Calculations on Hf3Pt3Ge2C (space group I-4m2) with PBEsol yield a shear modulus (Hill average) of 31.02 GPa, a Young's modulus (Hill average) of 87.59 GPa, an elastic constant C11 of 234.9 GPa, an elastic constant C12 of 105.2 GPa, an elastic constant C13 of 153.9 GPa and an elastic constant C33 of 195.1 GPa.